{"compound": "As2BaCu2O8", "space_group": "P-1, No. 2", "method": "DFT-HSE06", "calculated least direct gap [eV]": 4.08}
{"compound": "At2SiSm2", "space_group": "R-3m, No. 166", "method": "DFT-HSE06", "remark": "4f levels left out", "calculated least direct gap [eV]": 0.67}
{"compound": "AgKO4S", "space_group": "P6_3, No. 173", "method": "DFT-HSE06", "calculated least direct gap [eV]": 4.91, "calculated band gap with spin-orbit coupling [eV]": 4.38}
{"compound": "O8TeTi3", "space_group": "P1, No. 1", "method": "DFT-HSE06", "calculated least direct gap [eV]": 4.83, "calculated band gap with spin-orbit coupling [eV]": 4.72, "calculated least direct gap with spin-orbit coupling [eV]": 4.78}
{"compound": "C2N2O2Sr", "space_group": "R3c, No. 161", "method": "DFT-HSE06", "calculated least direct gap [eV]": 5.40, "calculated band gap with spin-orbit coupling [eV]": 5.38}
{"compound": "ordered K1.5Na0.5NO3", "space_group": "P-3m1, No. 164", "method": "DFT-HSE06", "calculated least direct gap [eV]": 3.23}
{"compound": "C8H5Cl2NO2S4", "space_group": "P-1, No. 2", "method": "DFT-HSE06", "calculated least direct gap [eV]": 2.98, "calculated band gap with spin-orbit coupling [eV]": 2.97}
{"compound": "ordered Sr3SbAs0.5P0.5", "space_group": "P2_1/c, No. 14", "method": "r²SCAN+rVV10", "calculated least direct gap [eV]": 1.36, "calculated band gap with spin-orbit coupling [eV]": 1.30}
{"compound": "Ra2CoB6O12", "space_group": "R-3", "method": "DFT-HSE06", "calculated least direct gap [eV]": 5.02, "calculated band gap with spin-orbit coupling [eV]": 5.01}
{"compound": "CsCuS2TeZr", "space_group": "Cmcm, No. 63", "method": "DFT-HSE06", "calculated least direct gap [eV]": 0.39, "calculated band gap with spin-orbit coupling [eV]": 0.34, "calculated least direct gap with spin-orbit coupling [eV]": 0.34}
{"compound": "O6TaV2", "space_group": "P1, No. 1", "method": "DFT-HSE06", "calculated least direct gap [eV]": 2.53, "calculated band gap with spin-orbit coupling [eV]": 2.48}
{"compound": "Rb3PaO4", "space_group": "P2/c", "method": "DFT-HSE06", "calculated least direct gap [eV]": 4.64, "calculated band gap with spin-orbit coupling [eV]": 4.36, "calculated least direct gap with spin-orbit coupling [eV]": 4.41}
{"compound": "CuF8Sr2", "space_group": "P-1, No. 2", "method": "DFT-HSE06", "calculated least direct gap [eV]": 2.99}
{"compound": "ScSnNbO6", "space_group": "P42nm", "method": "DFT-HSE06", "calculated least direct gap [eV]": 3.75, "calculated band gap with spin-orbit coupling [eV]": 3.75, "calculated least direct gap with spin-orbit coupling [eV]": 3.75}
{"compound": "S3ScSnTl", "space_group": "Cmcm, No. 63", "method": "DFT-HSE06", "calculated least direct gap [eV]": 1.66, "calculated band gap with spin-orbit coupling [eV]": 0.67, "calculated least direct gap with spin-orbit coupling [eV]": 1.59}
{"compound": "Ba4ScRe2O12", "space_group": "R-3m", "method": "DFT-HSE06", "calculated least direct gap [eV]": 0.21}